formula, space group, method, result
ThReB4 (thorium rhenium boride), Cmmm, r2SCAN, unscreened Drude plasma frequency ħω_p 3.06 eV; minimum unscreened ħω_p over polarizations 2.54 eV; energy of the lowest-lying plasmon 20.21 eV; solar absorptance of an opaque sample 55 %; daylight transmittance of a 10 nm film 32 %; width of the energy range where the principal components of Re ε differ in sign 0.00 eV
Ni4GaB (nickel gallium boride), Immm, r2SCAN, unscreened Drude plasma frequency ħω_p 3.80 eV; minimum unscreened ħω_p over polarizations 3.02 eV; energy of the lowest-lying plasmon 18.62 eV; Q_LSP (−ε′/ε″) at 633 nm 0.55; solar absorptance of an opaque sample 37 %; daylight transmittance of a 10 nm film 33 %
Nb5Sn2Ge (niobium tin germanide), I4/mcm, r2SCAN, unscreened Drude plasma frequency ħω_p 3.10 eV; minimum unscreened ħω_p over polarizations 2.90 eV; energy of the lowest-lying plasmon 19.08 eV; solar absorptance of an opaque sample 43 %; daylight transmittance of a 10 nm film 22 %; width of the energy range where the principal components of Re ε differ in sign 0.00 eV
Sr3Ga3Al2 intermetallic, Cmcm, r2SCAN, unscreened Drude plasma frequency ħω_p 2.58 eV; minimum unscreened ħω_p over polarizations 1.67 eV; energy of the lowest-lying plasmon 12.06 eV; solar absorptance of an opaque sample 45 %; daylight transmittance of a 10 nm film 19 %; width of the energy range where the principal components of Re ε differ in sign 0.00 eV
RhPdGa2, P4/mmm, r2SCAN, unscreened Drude plasma frequency ħω_p 6.22 eV; minimum unscreened ħω_p over polarizations 5.41 eV; energy of the lowest-lying plasmon 18.27 eV; Q_LSP (−ε′/ε″) at 633 nm 0.15; solar absorptance of an opaque sample 41 %; daylight transmittance of a 10 nm film 35 %
Mg4Ir2Au intermetallic, I4/mmm, r2SCAN, unscreened Drude plasma frequency ħω_p 4.68 eV; minimum unscreened ħω_p over polarizations 2.22 eV; energy of the lowest-lying plasmon 12.05 eV; Q_LSP (−ε′/ε″) at 633 nm 0.02; solar absorptance of an opaque sample 41 %; daylight transmittance of a 10 nm film 29 %
Ba2ScPd4Sn3, P-4m2, r2SCAN, unscreened Drude plasma frequency ħω_p 3.17 eV; minimum unscreened ħω_p over polarizations 1.73 eV; energy of the lowest-lying plasmon 11.56 eV; Q_LSP (−ε′/ε″) at 633 nm 0.22; solar absorptance of an opaque sample 43 %; daylight transmittance of a 10 nm film 36 %
MgRhZn, Imma, r2SCAN, unscreened Drude plasma frequency ħω_p 5.40 eV; minimum unscreened ħω_p over polarizations 3.65 eV; energy of the lowest-lying plasmon 11.99 eV; Q_LSP (−ε′/ε″) at 633 nm 0.43; solar absorptance of an opaque sample 39 %; daylight transmittance of a 10 nm film 37 %